DFT results

According to r2SCAN, the (100) surface of Li2MgNiO4 in P2/c (no spin) has a specific surface energy of 1.24 J/m^2.
According to r²SCAN+rVV10, the (001) surface of Hf3Te2 in I4/mmm has a specific surface energy of 0.23 J/m^2.
At the r2SCAN level, the (110) surface of NbOsSb in F-43m shows a specific surface energy of 2.07 J/m^2.
At the r²SCAN+rVV10 level, the (101) surface of Ag2Mg5Cd3I18 in P1 shows a specific surface energy of 0.24 J/m^2.
According to r2SCAN, the (110) surface of Ba2Te7O16 in C2 has a specific surface energy of 0.24 J/m^2.
According to r2SCAN, the (11-3) surface of double perovskite tricalcium tungstate has a specific surface energy of 1.18 J/m^2.
At the r2SCAN level, the (130) surface of scandium digermanide in Cmcm shows a specific surface energy of 1.07 J/m^2.
According to r2SCAN, the (104) surface of Re5Al3 in P4/mmm has a specific surface energy of 2.45 J/m^2.
According to r2SCAN, the (210) surface of Os2TiAl in P4/mmm has a specific surface energy of 3.07 J/m^2.
At the r²SCAN+rVV10 level, the (012) surface of NbRhGe in Pnma shows a specific surface energy of 2.53 J/m^2.
At the r2SCAN level, the (110) surface of K3BaMg8Ga3F24 in Pm-3m shows a specific surface energy of 0.66 J/m^2.
According to r²SCAN+rVV10, the (101) surface of CuHg2CdGaTe5 in C2221 has a specific surface energy of 0.36 J/m^2.
According to r²SCAN+rVV10, the (102) surface of HgGeSe in P21/m has a specific surface energy of 0.38 J/m^2.
At the r2SCAN level, the (111) surface of CaIrO3-type Al2O3 in Cmcm (remark: perhaps lowered by a distortion) shows a specific surface energy of 0.79 J/m^2. Experiment gives Al2O3 (phase not stated) a mean surface energy of 0.905 J/m² (face).
At the r2SCAN level, the (100) surface of Sr10Mg5W3Mo2O30 in I4/m shows a specific surface energy of 1.21 J/m^2.
According to r²SCAN+rVV10, the (21-31) surface of In7Ge2P7 in R3m has a specific surface energy of 0.94 J/m^2.